## GaAlNP (space group P3m1, trigonal)
PBE results
elastic modulus C$_{44}$: 53.31 GPa

## VHfPTe$_{2}$, free-standing 2D crystal
RPBE results
computed band gap: 0.00 eV

## nickel arsenide (space group Fm$\bar{3}$m, cubic)
PBEsol results
remark: doubtful: it includes the strain energy of another functional's geometry
E$_{form}$: -0.04 eV atom⁻¹
measured: NiAs (hexagonal, P63/mmc): formation enthalpy = -72 kJ/mol (298 K)

## TiTaO$_{4}$ (space group P$\bar{4}$2$_{1}$m, tetragonal), -1.5% biaxial strain in the (001) plane
MACE-MPA-0 (machine-learned potential) results
elastic strain energy: 4.659 meV/atom
mean in-plane normal stress in the tension-positive convention: -4.395 GPa